First-principles data

Al4AsGaP4 in R3m; DFT-LDA; volume per atom 20.4 Å3/atom
Ag2AlCo in Fm-3m; DFT (PBE); volume per atom 15.2 Å3/atom